- the reaction Nb(CH2)* → Nb* + CH2* on Si-terminated NbSi2(10-12): r2SCAN+rVV10//rev-vdW-DF2 (remark: this method puts whole depositions too far uphill; the surface itself rearranges) energy of reaction with all species adsorbed separately -0.15 eV
- borophosphosilicate glass (BPSG) with 3 B and 2 P atoms per 14 Si atoms (Si28B6P4O75 cell), reaction B-O + HF → B-F + H-O of one molecule with one B-O bond, one site chosen for a low-lying TS, bond length 1.35 Å, attacked B neighbors: 3 O, leaving O neighbors: 1 B + 1 Si, B–O–Si angle: 155°: r2SCAN+rVV10 (remark: this method missed its lab check on reaction energies; the glass is a bond-switching model; other bonds change too; the molecule splits at another bond first) ΔEr with respect to the isolated gas molecule and the empty glass host (exothermic if < 0) -0.87 eV
- the reaction RhCl(PF3)* → RhCl* + PF3* on Al/Rh-terminated RhAl(110): RPBE//rev-vdW-DF2 (remark: this method puts whole depositions too far uphill) energy of reaction with all species adsorbed separately 0.27 eV
- non-crystalline InGaZnO4, reaction Ga-O + HF → Ga-F + H-O of one molecule with one Ga-O bond, one representative 1.9 Å bond forming angles of 95°, 97° and 134° at O, with 5 O ligands on the attacked Ga and 1 Ga and 3 In on the leaving O: r2SCAN+rVV10 (remark: this method missed its lab check on reaction energies; a learned potential made the glass; other bonds change too; the search is unsure in glasses with a metal; the molecule falls apart with no barrier; the attacked bond doesn't fully break) ΔEr with respect to the isolated gas molecule and the empty glass host (exothermic if < 0) -0.16 eV